An ordered monolayer of the carboxylic acid C19H38O2 (R-COOH → RCOO* + ½ H2, R = octadecyl) on pristine Ru(0001) (4.54 molecules/nm², 2 per cell) was studied in optB88-vdW on rev-vdW-DF2 geometries (remark: not checked against measurements; noisy by about 0.05 eV), where its work function of the uncoated surface equals 5.31 eV. An O atom (bonded to 2 In and 1 Ga; 3.27 Å from the defect) at an O vacancy (charge 0; the missing O was bonded to 3 In and 1 Ga; nearest metals In at 1.7 Å, In at 2.0 Å, Ga at 2.4 Å, In at 2.7 Å and In at 3.6 Å) in amorphous In-Ga oxide (In:Ga = 3:1) was studied in r2SCAN (remark: such values missed their lab check; a learned potential made the glass), where its quadrupole coupling C_Q of ¹⁷O equals 4.23 MHz and its field-gradient asymmetry η equals 0.34. A surface Ti atom (bonded to 8 Si, and to Cl of the adsorbate; 0.1 Å above the adsorbate-free surface's top heavy atom; one of 2 alike) beside reacted PCl3 (split into P (on Si and Ti) and 3 × Cl (on Ti)) on bare TiSi₂ (001) substrate (C54 phase) (at a coverage of 0.64/nm²) was studied in PBEsol ΔSCF on r²SCAN+rVV10 geometries (remark: its lab check passed, but had no case like this; the thin slab distorts; the surface is metastable, as it has a lower form; other products may be lower), where its core-level Ti 2p3/2 binding-energy shift (relative to the substrate's own line) equals 0.81 eV. The reaction Si-O-H* + Ti(OMe)4 → Si-O-Ti(OMe)3* + MeOH (next cycle's ligand exchange; following O-H* + SiCl4 → O-SiCl3* + HCl and then O-SiCl3* + H2O → O-SiCl2(OH)* + HCl and then O-SiCl2(OH)* + H2O → O-SiCl(OH)2* + HCl and then O-SiCl(OH)2* + H2O → O-Si(OH)3* + HCl; the grafted Si is bonded to one O of the surface) on SiO₂(101) (α-cristobalite, 4.9 single silanols/nm²) (cell area 1.63 nm²) was studied in RPBE//r²SCAN+rVV10 (remark: not checked against measurements), where its adsorption energy before reaction (negative if bound) equals 0.13 eV, its reaction energy (from the separated reactants to the separated products) equals 0.18 eV, its reaction energy (from the separated reactants to the separated products, at the best site found) equals 0.41 eV, its reaction energy (from the separated reactants to the adsorbed products, before desorption) equals 0.14 eV and its desorption energy of the gaseous product equals 0.04 eV. F_O in amorphous In-Ga-Zn-O (In:Ga:Zn = 2:3:1) (total charge +1, fluoride configuration, first shell of F: Ga/In/In at 1.89/2.23/2.40 Å) was studied in r2SCAN (remark: a learned potential made the glass), where its highest harmonic wavenumber of the defect's atoms, with the host held equals 497 cm-1 and its Bader charge of that F equals -0.80 e. Within r2SCAN, an In atom (bonded to 6 O; 2.61 Å from the defect) at interstitial H (charge -1; as a hydroxyl; nearest metals Ga at 2.3 Å, In at 2.6 Å, In at 2.8 Å, In at 2.8 Å and Ga at 3.0 Å) in amorphous 3:1:2 indium-gallium-zinc oxide (remark: such values missed their lab check, which had only other elements; a learned potential made the glass; it may ionize in a larger cell; metals trap two of the electrons, and in HSE06 such forms are almost never as stable as charge +1) is found to have a quadrupole coupling C_Q of ¹¹⁵In of 153 MHz and a field-gradient asymmetry η of 0.79. Si-Si cleavage by OH⁻(aq) in SiGe modeled as the SiF₃-Si(SiH₃)₂GeH₃ cluster (3 extra explicit H2O, [etchant] = 1 M, associative pathway) was studied in LC-ωPBE-D3(BJ)/SMD//B3LYP-D4 (remark: this method missed its lab check), where its Gibbs energy barrier at 25 °C (largest rise from the reactants or any minimum reached first) equals 69.4 kJ/mol and its log10 of the Eyring rate per bond in s⁻¹ (25 °C, 1 mol/L of etchant) equals 0.6. a freestanding (001)-oriented rutile TiO₂ (P42/mnm) film 10 cation layers thick (2×2 cell, 2 × (3 O replaced by 2 N) on each face per 84 Å² cell) was studied in r²SCAN+rVV10 (remark: not checked against measurements), where its effective coordination number in cation layer 7 (counted from the face with the higher vacuum level) equals 5.5, its effective coordination number in cation layer 8 (counted from the face with the higher vacuum level) equals 5.6, its effective coordination number in cation layer 9 (counted from the face with the higher vacuum level) equals 4.5 and its effective coordination number in cation layer 10 (counted from the face with the higher vacuum level) equals 3.9. Within r²SCAN with HSE06 band edges, B-site Nb in Al₇BN₈ (Cm, monoclinic) (ordered phase of the alloy, optimal growth conditions for incorporation, chemical potentials of -0.81 eV (Nb) and -0.9 eV (B) relative to their elemental references) (remark: the host itself is unstable; the chemical potentials are unsure; not converged with the cell's size; not checked against measurements) is found to have a formation energy with Fermi level in mid gap of -0.17 eV. Within ωB97M-V//r²SCAN+rVV10, the reaction Al* + 3 F* + HI(g) → Al vacancy + AlF2I(g) + HF(g) at a top Al atom (originally bonded to 6 F) on α-AlF3(01-12) at its sixfold site (1.92 nm² cell) (remark: r2SCAN+rVV10 missed its lab check on which materials etch) is found to have an overall reaction energy per atom removed of 5.84 eV. Within binary-encounter-Bethe (BEB) theory on G0W0 levels//ωB97X-D3(BJ), gaseous tBuNH2 (name: tert-butylamine) (remark: not checked against measurements) is found to have an electron-impact ionization rate coefficient (Maxwellian electrons, kT = 2 eV) of 2.6e-16 m³/s, an electron-impact ionization rate coefficient (Maxwellian electrons, kT = 3 eV) of 2.3e-15 m³/s, an electron-impact ionization rate coefficient (Maxwellian electrons, kT = 5 eV) of 1.7e-14 m³/s and an electron-impact ionization rate coefficient (Maxwellian electrons, kT = 10 eV) of 9.5e-14 m³/s. Within HISS, an O vacancy near the interface of HfO2/SiO2 on Si0.75Ge0.25(001) strained to Si (0.3 Å into the Si0.75Ge0.25 from interface 1, the upper (001) face of Si0.75Ge0.25 against SiO2, total charge 0, reaction: Si-Si + H2S → Si-SH + H-Si) (remark: one path at one site in one model; an end point may not be fully relaxed; the path dips below its end; not checked against measurements) is found to have a reaction energy (final less initial state) of 1.47 eV. Within rev-vdW-DF2, the band of the bend of OH bonded to Ga and In (the 3rd highest in wavenumber of 4 such; 2 modes per cell) at the reacting site before the step O-H* + O-AlCl2* → (O)2AlCl* + HCl (earlier: AlCl3 monomer binds at O-H and loses Cl as HCl) on amorphous InGaZnO₄ surface with 6.9 OH groups per nm² (1.2 nm² surface cell) (remark: such values missed their lab check in r2SCAN+rVV10; one small patch, and a learned potential made the glass; other bonds also changed, which the equation doesn't show) is found to have a harmonic wavenumber (intensity-weighted mean) of 836 cm-1. w-ZnO:Be with Be at 8.33% of cation sites ((0001) film, biaxial strain ε = +3%, one quasi-random cation arrangement in a Zn₄₄Be₄O₄₈ cell) was studied in HSE06 on r²SCAN+rVV10 geometries (remark: this method missed its lab check), where its theoretical band gap (counting any defect levels) equals 2.81 eV. Within r²SCAN on HSE06 geometries, N-site O paired with B-site Mg in hexagonal BN (at the measured lattice, charge +1, spin 1/2, about Cs symmetry, nucleus: B with 3 N at 1.44 to 1.45 Å, 3.76 Å from the atom with the most spin, mean of 2 alike) is found to have a quadrupole coupling eQVzz/h of ¹¹B of 3.75 MHz and a net spin on the atom (in its Voronoi cell) of 0.004 electrons. The etch step (*N)2(*NH)HfF + HF(g) → (*N)2HfF2···*NH2 (HF adding across the Hf-N back bond (to *NH); Hf in place of the reacting Si atom; the site also has a dative bond to *NH) on β-Si₃N₄(0001) with surface group densities of 6.0 nm⁻² for NH₂ and 6.0 nm⁻² for NH (cell area 1.50 nm²) was studied in transition-state theory on HSE06-D3(BJ)//r²SCAN+rVV10 with a ωB97M-V cluster correction (remark: r2SCAN+rVV10 missed its lab check on barriers; this method's largest rise lies between other states), where its log10 of the rate constant of crossing the barrier in s⁻¹ (from the adsorbed state, 25 °C) equals 2.2, its log10 of the rate constant of crossing the barrier in s⁻¹ (from the adsorbed state, 250 °C) equals 7.0 and its log10 of the rate constant of crossing the barrier in s⁻¹ (from the adsorbed state, 600 °C) equals 9.6. Within PBEsol (partly with r²SCAN force constants) + T-matrix and Boltzmann transport, Ga-site B in α-Ga₂O₃ (R3̄c, rhombohedral) (charge state +4, off-center B, free-carrier scattering neglected, defect concentration 1×10²⁰ cm⁻³) (remark: the same calculation in r2SCAN missed its lab check on dopants that give free carriers; rough, as an atom is too loosely held to be harmonic) is found to have a mean phonon-defect scattering rate from the mass change alone (1.5 THz) of 0.18 ns⁻¹, a mean phonon-defect scattering rate from the mass change alone (2 THz) of 0.56 ns⁻¹, a mean phonon-defect scattering rate from the mass change alone (3 THz) of 2.9 ns⁻¹, a mean phonon-defect scattering rate from the mass change alone (4 THz) of 13 ns⁻¹, a mean phonon-defect scattering rate from the mass change alone (6 THz) of 48 ns⁻¹ and a mean phonon-defect scattering rate from the mass change alone (8 THz) of 50 ns⁻¹. Cl_i defect in amorphous In-Ga-Zn oxide, cation ratio In:Ga:Zn = 4:1:1 (site-averaged, Fermi level at the conduction band minimum (n-type limit), ½Cl₂ reference) was studied in HSE06 (relaxed in HSE06) (remark: a learned potential made the glass; not checked against measurements), where its formation energy (charge -1) equals -0.61 eV. Within r2SCAN, indium segregated at the Cu(111)∥C-terminated 3C-SiC(1̄1̄1̄) coincidence interface (solute coverage 1 atom per 0.72 nm², 13:9 coincidence cell, 13.9° rotation, SiC strained -1.4% and -1.4%) (remark: this method missed its lab check; an idealized interface, with no sites tried inside the SiC; includes a transfer of charge that parted faces wouldn't have) is found to have a Rice-Wang change in the work of separation per solute atom (negative if embrittling) (solute on the SiC fracture surface) of -1.50 eV and a change in the work of separation per area (solute on the SiC fracture surface) of -0.33 J/m². A Zn atom (bonded to 4 O; 3.68 Å from the defect) at an O vacancy holding one H (charge -1; as H on metal; the missing O was bonded to 2 In, 1 Ga and 1 Zn; nearest metals Ga at 1.8 Å, In at 2.1 Å, In at 2.2 Å, Zn at 2.2 Å and In at 3.5 Å) in amorphous 5:1:3 indium-gallium-zinc oxide was studied in LAK on r²SCAN geometries (remark: such values missed their lab check; a learned potential made the glass; it may ionize in a larger cell; metals trap two of the electrons, and in HSE06 such forms are almost never as stable as charge +1), where its quadrupole coupling C_Q of ⁶⁷Zn equals 17.0 MHz. O-site N paired with O-site N in MgO (charge +3, spin 1/2, about C2v symmetry, nucleus: O with 6 Mg at 2.08 to 2.20 Å, 3.03 Å from the atom with the most spin, mean of 4 alike) was studied in HSE06, where its isotropic ¹⁷O hyperfine coupling a equals -3.65 MHz, its axial ¹⁷O hyperfine coupling b (A∥ = a + 2b) equals -1.57 MHz, its quadrupole coupling eQVzz/h of ¹⁷O equals 0.67 MHz, its field-gradient asymmetry η equals 0.73, its net spin on the atom (in its Voronoi cell) equals 0.007 electrons and its net p spin on the atom (in its PAW sphere) equals 0.006 electrons. Within ωB97M-V//ωB97X-D3(BJ), the gas-phase abstraction ReF6 + CH3 → ReF5 + CH3F is found to have a Eckart tunneling factor at the highest transition state (100 °C) of 1.1, a Eckart tunneling factor at the highest transition state (200 °C) of 1.1, a Eckart tunneling factor at the highest transition state (300 °C) of 1 and a Eckart tunneling factor at the highest transition state (400 °C) of 1. Within rev-vdW-DF2, AlCl3 adsorbed on Al-terminated RuAl(100) precovered with 1.9 dmbd per nm² (1.61 nm² cell, dmbd: 2,3-dimethylbutadiene) is found to have a shortest bond from adsorbate Al to surface Ru of 2.48 Å, a shortest bond from adsorbate Al to surface Al of 2.67 Å, a shortest bond from adsorbate Cl to surface Al of 2.41 Å and a longest Al-Cl bond length within the adsorbate of 2.32 Å. a single Ta adatom at an A step (with a square microfacet) of Re(0001) was studied in r²SCAN+rVV10, where its distance to the nearest Re atom (at the step's foot) equals 2.55 Å, its Bader charge (at the step's foot) equals 0.75 e and its magnitude of its Hirshfeld spin moment (at the step's foot) equals 0.00 μB. Within G0W0@ωB97X-D3(BJ)//ωB97X-D3(BJ), gaseous TaCl4(OEt) (name: tetrachloro(ethoxo)tantalum) (remark: not checked against measurements) is found to have a binding energy of occupied level 1 (counted from the highest, with levels of like energy grouped) of 10.9 eV, a binding energy of occupied level 2 (counted from the highest, with levels of like energy grouped) of 11.3 eV, a binding energy of occupied level 3 (counted from the highest, with levels of like energy grouped) of 11.5 eV, a binding energy of occupied level 4 (counted from the highest, with levels of like energy grouped) of 12.0 eV, a binding energy of occupied level 5 (counted from the highest, with levels of like energy grouped) of 12.7 eV and a binding energy of occupied level 6 (counted from the highest, with levels of like energy grouped) of 12.7 eV. Within RPBE on r²SCAN geometries, Zr-site Ir in ZrC (Fm3̄m, cubic) (element-rich limits at μ_i = μ_i(pure element) or where a vacancy formation energy reaches zero, other compounds neglected) (remark: not checked against measurements) is found to have a solution energy (Zr-rich, Ir from bulk Ir) of 3.41 eV and a solution energy (C-rich, Ir from bulk Ir) of 2.53 eV. Within rev-vdW-DF2, the decomposition of surface-bound MoO₂F₂ to surface-bound MoO₂F and F on Mo(110) with 3.6 coadsorbed C₂H₅ per nm² (supercell area of 1.12 nm²) (remark: this method missed its lab check on clean surfaces' barriers) is found to have an activation barrier from the adsorbed reactant of 0.51 eV, an energy of the transition state relative to the gas-phase reactant of -3.40 eV and an energy of the transition state less that on the clean surface, both relative to the gas of 0.20 eV. Within HSE06, Li on Ga's site next to Zn on Ga's site in wurtzite GaN (P63mc) (charge -1, spin 1, about Cs symmetry, nucleus: N with 2 Ga at 1.92 Å, 1 Zn at 2.00 Å and 1 Li at 2.19 Å, 3.56 Å from the atom with the most spin) is found to have a net p spin on the atom (in its PAW sphere) of 0.512 electrons. Within r²SCAN+rVV10, a loss peak (mostly the O-H stretch of weakly hydrogen-bonded OH bonded to three La; the lower in wavenumber of 2 such) in the infrared difference spectrum (after less before, reacting groups only, field normal to the surface, 20 cm-1 line width) of the step O-HfCl3* + H2O → O-HfCl2(OH)* + HCl (earlier: HfCl4 binds at O-H and loses Cl as HCl) on La₂O₃(0001) (hexagonal, hydroxylated, 10.0 OH/nm²) (1.2 nm² surface cell) (remark: such values missed their lab check in r2SCAN+rVV10; one of several forms of this termination; the product may have lower forms) is found to have a harmonic wavenumber of 3679 cm-1. V_O in amorphous Sn-Zn-O (Sn:Zn = 2:1 at. ratio) (averaged across sites) was studied in r²SCAN + transition-state theory (remark: a learned potential made the glass; not checked against measurements), where its log10 of the lowest-barrier hop's rate per second (charge +2, the vacancy moves, at 100 °C) equals 5.1, its log10 of the lowest-barrier hop's rate per second (charge +2, the vacancy moves, at 250 °C) equals 7.4 and its log10 of the lowest-barrier hop's rate per second (charge +2, the vacancy moves, at 400 °C) equals 8.8. Within r2SCAN, a Zn atom (bonded to 5 O; to 4 O without the defect; 3.45 Å from the defect) at an O vacancy holding one H (charge -1; as H on metal; the missing O was bonded to 2 In and 2 Zn; nearest metals In at 1.9 Å, Zn at 2.1 Å, Zn at 2.1 Å, In at 2.2 Å and Zn at 3.5 Å) in amorphous In-Zn-O with In:Zn = 1:2 (remark: not checked against measurements; a learned potential made the glass; it may ionize in a larger cell; metals trap two of the electrons, and in HSE06 such forms are almost never as stable as charge +1; without the cell's charged background, about 0.2 eV higher per unit of positive charge; with the core hole its sign may differ) is found to have an initial-state Zn 1s binding-energy shift (relative to its element's mean in the defect-free film) of 0.10 eV and an initial-state Zn 1s binding-energy shift (relative to the same atom without the defect) of -0.03 eV. CoAl (Pm-3m) (in biaxial tension in (110), equal strains in the plane, free along its normal) was studied in r2SCAN (remark: run without spin, though a magnetic state lies lower at the highest stress), where its stiffness of the softest long-wavelength acoustic wave (at 12% biaxial strain) equals 4.2 GPa.